Calculated properties

HSE06 on r2SCAN+rVV10 geometries run on oxygen-doped wurtzite Al0.67Sc0.33N (6.25% of the anion sites) with 2.08% compensating cation vacancies, zero stress, one Al31Sc16N45O3 SQS supercell, best unconstrained minimum-energy path found for switching 48 f.u. finished: calculated bandgap energy (at the transition state) = 4.12 eV
HSE06 on r2SCAN+rVV10 geometries run on lead-doped tetragonal HfO2 (space group P42/nmc) with Pb on 3.12% of its cation sites and compensating vacancies on 1.56% of its O sites, no applied stress, one SQS realization with cell contents Hf31PbO63 (remark: not checked against measurements; the tetragonal cell is distorted, and is tetragonal only on average) finished: calculated bandgap energy (counting any defect levels) = 5.05 eV
HSE06 on r2SCAN+rVV10 geometries run on polar orthorhombic (Pca21) HfO2 with Si on 6.25% of the cation sites, in-plane lattice fixed to the polar phase's (001) plane at +1% biaxial strain, most stable orientation of this phase, one Hf30Si2O64 special quasirandom structure (remark: not checked against measurements) finished: calculated bandgap energy (counting any defect levels) = 6.12 eV
HSE06 on r2SCAN+rVV10 geometries run on monoclinic (P21/c) Hf0.5Zr0.5O2 with Ga on 6.25% of the cation sites and compensating vacancies on 1.56% of the O sites, clamped to the polar phase's (001) plane at 0% biaxial strain, in its own lowest orientation, one quasi-random Hf15Zr15Ga2O63 cell (remark: not checked against measurements) finished: calculated bandgap energy (counting any defect levels) = 5.42 eV
HSE06 on r2SCAN+rVV10 geometries run on Sn-substituted brookite TiO2 (5 Sn replacing Ti per 8 formula units), one special quasirandom structure, stress-free, space group P1 (remark: not checked against measurements; the brookite cell's phonons weren't tested) finished: calculated bandgap energy = 4.28 eV
HSE06 run on P21/c HfO2 with 6.25% of the cations replaced by Mn, charge-balanced by O vacancies at 3.12% site concentration, no applied stress, one SQS realization with cell contents Hf30Mn2O62 (remark: not checked against measurements) finished: calculated bandgap energy (counting any defect levels) = 3.54 eV
HSE06 run on tetragonal (P42/nmc) Hf0.5Zr0.5O2 co-doped with 12.5 at.% Y and 6.25 at.% W (cation basis), no applied stress, one SQS realization with cell contents Hf13Zr13Y4W2O64 (remark: not checked against measurements; the tetragonal cell is distorted, and is tetragonal only on average) finished: calculated bandgap energy (counting any defect levels) = 4.62 eV
HSE06 on r2SCAN+rVV10 geometries run on wurtzite AlN with Y on 25% of the cation sites, stress-free, one quasi-random Al36Y12N48 cell, lowest unconstrained path found for polarization reversal in 48 formula units finished: calculated bandgap energy (at the transition state) = 3.73 eV
HSE06 on r2SCAN+rVV10 geometries run on planar-constrained hexagonal h-Al0.67Sc0.33N with 12.5% of the cations replaced by Lu, no applied stress, one SQS realization with cell contents Al26Sc16Lu6N48 (remark: this method missed its lab check) finished: calculated bandgap energy (counting any defect levels) = 2.27 eV
HSE06 on r2SCAN+rVV10 geometries run on TiO2:Ca,Ta (rutile, 1 Ca_Ti + 2 Ta_Ti in 16 f.u.), lowest-energy configuration found, zero stress, space group P1 (remark: not checked against measurements; the rutile cell can't hold a distortion that may lower it) finished: calculated bandgap energy = 3.40 eV
r2SCAN+rVV10 run on 180° wall with an (110) wall plane in the polar o-phase (Pca2_1) of HfO2, with the tetragonal pattern kept and the polar layers in register (remark: not checked against measurements) finished: calculated bandgap energy (of a single domain, on the supercell's k-mesh) = 4.99 eV, calculated bandgap energy (with the walls, on the supercell's k-mesh) = 4.94 eV, valence-band offset relative to a single domain = 0.07 eV, conduction band edge relative to a single domain's = 0.02 eV
LDA run on lanthanum-doped tetragonal ZrO2 (space group P42/nmc) with La on 6.25% of its cation sites and compensating vacancies on 1.56% of its O sites, in-plane lattice fixed to the polar phase's (111) plane at +3% biaxial strain, most stable orientation of this phase, one Zr30La2O63 special quasirandom structure (remark: not checked against measurements; the tetragonal cell is distorted, and is tetragonal only on average) finished: calculated bandgap energy (counting any defect levels) = 3.78 eV
HSE06 on r2SCAN+rVV10 geometries run on polar orthorhombic (Pca21) Hf0.5Zr0.5O2 with Gd on 6.25% of the cation sites and compensating vacancies on 1.56% of the O sites, (001) film at +1% biaxial strain, one quasi-random Hf15Zr15Gd2O63 cell, uniform polarization reversal through the tetragonal structure (remark: the tetragonal structure is no minimum here, so the path may pass by others; 4f levels left out) finished: calculated bandgap energy (at the transition state) = 5.15 eV
HSE06 on r2SCAN+rVV10 geometries run on planar-constrained hexagonal h-AlN with 8.33% of the cations replaced by In, ε_xx = ε_yy = +3% referred to the wurtzite phase's (0001) plane, one SQS realization, Al44In4N48 (remark: this method missed its lab check) finished: calculated bandgap energy (counting any defect levels) = 4.10 eV
HSE06 on r2SCAN+rVV10 geometries run on wurtzite AlN with B on 8.33% of the cation sites and Lu on 8.33% of the cation sites, stress-free, one quasi-random Al40B4Lu4N48 cell, lowest unconstrained path found for polarization reversal in 48 formula units finished: calculated bandgap energy (at the transition state) = 4.51 eV
DD-PBE0 on r2SCAN+rVV10 geometries run on cell of 16 MgO formula units in the NaCl structure with 2 Be substituting for Mg, single quasirandom cell, (001) film, biaxial strain ε_∥ = +2%, SG P1 (remark: not checked against measurements) finished: calculated bandgap energy = 7.57 eV
PBEsol run on rutile-phase TiO2 containing 2 Al in place of Ti and 1 vacant O site per 16 formula units, SQS, no configurational averaging, zero stress, space group: Cm (remark: not checked against measurements) finished: calculated bandgap energy = 1.97 eV
HSE06 on r2SCAN+rVV10 geometries run on Mg-doped polar orthorhombic ZrO2 (Pca2₁) with Mg on 3.12% of cation sites and charge-compensating vacancies on 1.56% of O sites, biaxially strained (+3%) (001) film, single Zr31MgO63 SQS, coherent polarization reversal, O-crossing path through Pbcm (cation planes traversed) finished: calculated bandgap energy (at the transition state) = 4.50 eV
HSE06 on r2SCAN+rVV10 geometries run on 3-layer stack of InSe in AbbA BccB AbbA stacking, stacking written from the bottom layer up, anion sites capitalized (remark: not checked against measurements) finished: calculated bandgap energy = 1.63 eV
HSE06 run on dual cation-doped m-ZrO2 (P21/c) with Gd on 12.5% and Ti on 6.25% of cation sites and charge-compensating vacancies on 3.12% of O sites, no applied stress, one SQS realization with cell contents Zr26Gd4Ti2O62 (remark: not checked against measurements; 4f levels left out) finished: calculated bandgap energy (counting any defect levels) = 4.70 eV
HSE06 on r2SCAN+rVV10 geometries run on Ca-doped polar orthorhombic HfO2 (Pca2₁) with Ca on 3.12% of cation sites and charge-compensating vacancies on 1.56% of O sites, film orientation (001), +1% biaxial strain, Hf31CaO63 simulation cell, one quasi-random structure (remark: not checked against measurements) finished: calculated bandgap energy (counting any defect levels) = 5.19 eV
HSE06 run on Fe-doped polar orthorhombic ZrO2 (Pca2₁) with Fe on 6.25% of cation sites and charge-compensating vacancies on 1.56% of O sites, no applied stress, one SQS realization with cell contents Zr30Fe2O63 (remark: not checked against measurements) finished: calculated bandgap energy (counting any defect levels) = 4.01 eV
HSE06 run on wurtzite Al0.75Sc0.25N with Zn on 2.08% of the cation sites and O on 2.08% of the anion sites, stress-free, one quasi-random Al35Sc12ZnN47O cell (remark: this method missed its lab check) finished: calculated bandgap energy (counting any defect levels) = 4.72 eV
HSE06 run on monoclinic (P21/c) Hf0.5Zr0.5O2 with La on 6.25% of the cation sites and Ta on 6.25% of the cation sites, stress-free, one quasi-random Hf14Zr14La2Ta2O64 cell (remark: not checked against measurements) finished: calculated bandgap energy (counting any defect levels) = 5.19 eV